DFT results

6-MnP4 [P-1, #2] by r²SCAN shifted to the HSE06 gap -> calculated onset above band gap 0.30 eV, onset of direct absorption at 10 per μm 2.44 eV, direct absorption at 589 nm 6.9 per μm, efficiency of an ideal solar cell 0.5 μm thick by direct absorption 21.2 %
Br7Cs3Pb2 [I4/mmm, #139] by r²SCAN+rVV10 shifted to the HSE06 gap -> calculated onset above band gap 0.00 eV, onset of direct absorption at 10 per μm 3.19 eV, direct absorption at 589 nm 0.00 per μm, efficiency of an ideal solar cell 0.5 μm thick by direct absorption 10.7 %
CeI6Mn [P-31m, #162] by r²SCAN+U+rVV10 shifted to the HSE06 gap -> calculated onset above band gap 0.21 eV, onset of direct absorption at 10 per μm 1.80 eV, direct absorption at 589 nm 14 per μm, efficiency of an ideal solar cell 0.5 μm thick by direct absorption 25.1 %
anti-Ruddlesden-Popper Sr4P2O [I4/mmm] by r²SCAN+rVV10 shifted to the HSE06 gap -> calculated onset above band gap 0.07 eV, onset of direct absorption at 10 per μm 2.88 eV, direct absorption at 589 nm 3.0 per μm, efficiency of an ideal solar cell 0.5 μm thick by direct absorption 21.6 %
C12H7ClFN3 [P-1, #2] by r²SCAN+rVV10 shifted to the HSE06 gap -> calculated onset above band gap 0.08 eV, onset of direct absorption at 10 per μm 3.39 eV, direct absorption at 589 nm 0.00 per μm, efficiency of an ideal solar cell 0.5 μm thick by direct absorption 2.1 %
H5IrMg2 [I4mm, #107] by r²SCAN shifted to the HSE06 gap -> calculated onset above band gap 1.89 eV, onset of direct absorption at 10 per μm 3.22 eV, direct absorption at 589 nm 0.00 per μm, efficiency of an ideal solar cell 0.5 μm thick by direct absorption 1.0 %
NaTl2UCl6 [C2/m] by r²SCAN+U shifted to the HSE06 gap -> calculated onset above band gap 0.57 eV, onset of direct absorption at 10 per μm 5.67 eV, direct absorption at 589 nm 0.00 per μm, efficiency of an ideal solar cell 0.5 μm thick by direct absorption 8.2 %
Ag2Ba2CuF14Mg [C2/c, #15] by r²SCAN shifted to the HSE06 gap -> calculated onset above band gap 0.00 eV, onset of direct absorption at 10 per μm 0.68 eV, direct absorption at 589 nm 1.7 per μm, efficiency of an ideal solar cell 0.5 μm thick by direct absorption 18.9 %
TlMnSbI6 [P312] by r²SCAN+U+rVV10 shifted to the HSE06 gap -> calculated onset above band gap 0.15 eV, onset of direct absorption at 10 per μm 2.94 eV, direct absorption at 589 nm 0.00 per μm, efficiency of an ideal solar cell 0.5 μm thick by direct absorption 7.6 %
Bi2CaInO6 [R3, #146] by r²SCAN shifted to the HSE06 gap -> calculated onset above band gap 0.64 eV, onset of direct absorption at 10 per μm 1.48 eV, direct absorption at 589 nm 0.21 per μm, efficiency of an ideal solar cell 0.5 μm thick by direct absorption 10.2 %
Cl6MnNaRb [P312, #149] by r²SCAN+U+rVV10 shifted to the HSE06 gap -> calculated onset above band gap 0.10 eV, onset of direct absorption at 10 per μm 2.81 eV, direct absorption at 589 nm 0.00 per μm, efficiency of an ideal solar cell 0.5 μm thick by direct absorption 11.8 %
CsCuScBr6 [P1] by r²SCAN+rVV10 shifted to the HSE06 gap -> calculated onset above band gap 0.16 eV, onset of direct absorption at 10 per μm 2.14 eV, direct absorption at 589 nm 4.9 per μm, efficiency of an ideal solar cell 0.5 μm thick by direct absorption 19.6 %
Pu2(CN2)3 [C2/m] by r²SCAN shifted to the HSE06 gap -> calculated onset above band gap 0.24 eV, onset of direct absorption at 10 per μm 3.44 eV, direct absorption at 589 nm 0.00 per μm, efficiency of an ideal solar cell 0.5 μm thick by direct absorption 6.8 %
VC10N2H8F3 [I222, #23] by r²SCAN+rVV10 shifted to the HSE06 gap -> calculated onset above band gap 0.01 eV, onset of direct absorption at 10 per μm 3.24 eV, direct absorption at 589 nm 0.00 per μm, efficiency of an ideal solar cell 0.5 μm thick by direct absorption 6.2 %
AuHI [Fmmm, #69] by r²SCAN+rVV10 shifted to the HSE06 gap -> calculated onset above band gap 0.85 eV, onset of direct absorption at 10 per μm 3.22 eV, direct absorption at 589 nm 0.00 per μm, efficiency of an ideal solar cell 0.5 μm thick by direct absorption 2.9 %
Ag2In2S5Zn [Cm, #8] by r²SCAN shifted to the HSE06 gap -> calculated onset above band gap 0.41 eV, onset of direct absorption at 10 per μm 3.02 eV, direct absorption at 589 nm 4.6 per μm, efficiency of an ideal solar cell 0.5 μm thick by direct absorption 26.0 %
NaRbTe2Zn [C2/c, #15] by r²SCAN+rVV10 shifted to the HSE06 gap -> calculated onset above band gap 0.07 eV, onset of direct absorption at 10 per μm 3.34 eV, direct absorption at 589 nm 0.00 per μm, efficiency of an ideal solar cell 0.5 μm thick by direct absorption 7.0 %
BaIn2Te2Se2 [Cccm] by r²SCAN+rVV10 shifted to the HSE06 gap -> calculated onset above band gap 0.46 eV, onset of direct absorption at 10 per μm 2.96 eV, direct absorption at 589 nm 0.00 per μm, efficiency of an ideal solar cell 0.5 μm thick by direct absorption 7.2 %
Ba2O5Rh [Pnma, #62] by r²SCAN shifted to the HSE06 gap -> calculated onset above band gap 0.09 eV, onset of direct absorption at 10 per μm 1.88 eV, direct absorption at 589 nm 22 per μm, efficiency of an ideal solar cell 0.5 μm thick by direct absorption 27.4 %
Bi2S4Sn [C2/m, #12] by r²SCAN shifted to the HSE06 gap + spin-orbit coupling -> calculated onset above band gap 0.25 eV, onset of direct absorption at 10 per μm 1.09 eV, direct absorption at 589 nm 38 per μm, efficiency of an ideal solar cell 0.5 μm thick by direct absorption 11.9 %
Ca5N5Ta [Pbcm, #57] by r²SCAN shifted to the HSE06 gap -> calculated onset above band gap 0.31 eV, onset of direct absorption at 10 per μm 3.43 eV, direct absorption at 589 nm 0.00 per μm, efficiency of an ideal solar cell 0.5 μm thick by direct absorption 7.0 %
Rb3NaAg2Sb2 [Pm] by r²SCAN+rVV10 shifted to the HSE06 gap -> calculated onset above band gap 0.42 eV, onset of direct absorption at 10 per μm 2.17 eV, direct absorption at 589 nm 7.2 per μm, efficiency of an ideal solar cell 0.5 μm thick by direct absorption 19.7 %
F6MoNa2 [P42/mnm, #136] by r²SCAN+U shifted to the HSE06 gap -> calculated onset above band gap 3.16 eV, onset of direct absorption at 10 per μm 5.66 eV, direct absorption at 589 nm 0.00 per μm, efficiency of an ideal solar cell 0.5 μm thick by direct absorption 0.8 %
Br2F4HgRu [C2/m, #12] by r²SCAN+rVV10 shifted to the HSE06 gap -> calculated onset above band gap 0.06 eV, onset of direct absorption at 10 per μm 3.14 eV, direct absorption at 589 nm 0.00 per μm, efficiency of an ideal solar cell 0.5 μm thick by direct absorption 7.6 %